r²SCAN with a full core hole gives an O atom (neighbours Ga at 1.85 Å (which has 4 O), Ga at 1.90 Å (5 O), In at 2.12 Å (6 O); 3.77 Å from the defect) at an O vacancy (charge +2; the missing O was bonded to 2 Ga and 1 Zn; nearest metals Zn at 2.0 Å, Ga at 2.4 Å, Ga at 3.0 Å, Zn at 3.5 Å and In at 3.6 Å) in amorphous In-Ga-Zn oxide (In:Ga:Zn = 1:4:1) (remark: such values missed their lab check; a learned potential made the glass) a defect-induced shift of the same atom's O K-edge onset of -0.70 eV and an O K-edge NEXAFS centroid shift referenced to the same atom without the defect of 0.98 eV.
HSE06 hybrid DFT gives substitutional silicon (Si_Al) near the interface in an amorphous Al2O3-on-InGa3Zn2O8 stack, both layers amorphous (site in the amorphous Al2O3 film, 0.3 Å off interface 2, CN = 4 (O)) (remark: one site in one model) a total spin moment in charge state +1 of 0.00 Bohr magnetons, a nearest-neighbour distance of the Si atom (Si–O), q = +1 of 1.600 Å and an IAO partial charge on Si (charge state +1) of 1.77 e.
RPBE//rev-vdW-DF2 gives the reaction Ni(PF3)4* → Ni(PF3)3* + PF3* on Ni/Si-terminated NiSi(111) precovered with 5.2 Cl per nm² (simulation cell of 1.54 nm² in the surface plane) (remark: the barrier may be too high, as the path starts above the reactants' lowest state; the layer rearranges into a higher form than its reference, and a lower one may exist; the search may have missed a lower arrangement of the layer; the reactant is unbound in this method, so this means little) an intrinsic activation energy of the surface step, from the adsorbed reactant of 1.64 eV.
LAK ΔSCF on r²SCAN geometries predicts that a Zn atom (neighbours O at 1.98, 2.04, 2.05 and 2.07 Å; nearest metal Ga at 2.86 Å; 2.27 Å from the defect) at an O vacancy (charge +2; the missing O was bonded to 1 In, 1 Ga and 2 Zn; nearest metals Zn at 2.1 Å, Zn at 2.3 Å, In at 2.4 Å, Ga at 2.4 Å and Zn at 3.3 Å) in amorphous 2:1:3 indium-gallium-zinc oxide (remark: not checked against measurements; a learned potential made the glass; without the cell's charged background, about 0.2 eV higher per unit of positive charge) has a Zn 2p core-level shift (CLS) from the mean Zn binding energy in the pristine film of 0.65 eV.
HSE06 on r²SCAN+rVV10 geometries predicts that HfO2 in the tetragonal P42/nmc phase with 6.25% lanthanum and 6.25% niobium substitution on the cation sublattice (epitaxially strained to the (001) plane of the polar phase at -2% biaxial strain, in its own lowest-energy orientation, single Hf28La2Nb2O64 SQS) (remark: not checked against measurements; the tetragonal cell is distorted, and is tetragonal only on average) has a theoretical band gap E_g (counting any defect levels) of 4.89 eV.
r²SCAN ΔSCF on r²SCAN+rVV10 geometries gives a surface Ru atom (bonded to 9 Ru, and to Cl of the adsorbate; 1.2 Å below the adsorbate-free surface's top heavy atom) beside intact adsorbed GaCl3 on Ru(0001), with a quarter layer of O in hcp hollows (2×2) (coverage 0.99 per nm²) (remark: its lab check passed, but had no case like this; at best metastable, as a reacted form is lower) a Ru 3d5/2 core-level binding energy (CLBE, Fermi-level reference, aligned to one measured peak) of 279.66 eV, a ΔE_B(Ru 3d5/2) relative to the substrate line of -0.34 eV, an initial-state contribution to the Ru 3d5/2 core-level shift relative to the substrate peak of -0.31 eV and a Ru 3d5/2 XPS shift due to final-state effects, measured from the substrate's own peak of -0.03 eV.
PBEsol (partly with r²SCAN force constants) + T-matrix and Boltzmann transport gives a tungsten atom occupying an indium lattice site (W_In) in ZnInGaO4 (indium gallium zinc oxide) [R3m] (ordered host, 1×10²⁰ defects per cm³ in charge state +3, excluding free-carrier scattering) (remark: the same calculation in r2SCAN missed its lab check on dopants that give free carriers; the defect's scattering is probably a little low; the change in the bonds probably reaches beyond the atoms calculated; the real, disordered material conducts heat much less well) an average defect scattering rate of 1.5 THz phonons from the force-constant difference alone of 48 ns⁻¹ and an average defect scattering rate of 2 THz phonons from the force-constant difference alone of 200 ns⁻¹.
HISS predicts that F-doped amorphous In-Zn-O (one F_O, In:Zn = 1:2) (averaged over sites) (remark: a learned potential made the glass; not checked against measurements; some of the neutral vacancies are shallow in r2SCAN, and may ionise in a larger cell) has a Fermi level, counted upwards from the conduction band minimum, at which the ion takes two electrons and parts into a neutral O vacancy and a distant ion (charge +1) of 0.45 eV.
r2SCAN meta-GGA predicts that a Si dangling bond (backed by three N) with Sb in place of the Si near the interface of Si3N4 on the polar faces of GaN (1.0 Å into the amorphous Si3N4 from interface 2, the N face, (000-1), of GaN against Si3N4) (remark: one site in one model; one charge is only metastable; the same calculation in HSE06 missed its lab check) has a defect transition level (0/-1) above E_V of GaN of 3.60 eV, a defect transition level (0/-2) above E_V of GaN of 3.55 eV and a defect transition level (-1/-2) above E_V of GaN of 3.50 eV.
binary-encounter-Bethe (BEB) theory on G0W0 levels//ωB97X-D3(BJ) predicts that gaseous CuCl(N2) (name: chloro(dinitrogen)copper) (remark: not checked against measurements) has a maximum total electron ionization cross section σ_max of 9.54 Å² and an E(σ_max) for electron-impact ionization of 100 eV.
ωB97X-D3(BJ) gives the gas-phase ligand exchange MgCp2 + AlH3 → MgHCp + AlH2Cp a first reactant's reacting Mg–C bond length of 2.32 Å, a MBO of the reacting Mg–C bond in reactant 1 of 1.33, a Hirshfeld partial charge on the Mg atom of the first reactant of 0.49 e, a length of the aluminum–hydrogen bond that reacts in the second reactant of 1.59 Å, a Mayer bond order of the reacting Al-H bond in the second reactant of 0.95 and a Hirshfeld charge at the Al center of the second reactant of 0.49 e.
r2SCAN meta-GGA gives a Zn atom (bonded to 4 O; 2.21 Å from the defect) at an O vacancy (charge +2; the missing O was bonded to 1 In, 1 Ga and 2 Zn; nearest metals Ga at 2.2 Å, Zn at 2.2 Å, Zn at 2.3 Å, In at 2.5 Å and Zn at 2.9 Å) in amorphous 1:3:6 indium-gallium-zinc oxide (remark: such values missed their lab check; a learned potential made the glass) a QCC C_Q for Zn-67 of 23.4 MHz and a quadrupole asymmetry parameter η of 0.32.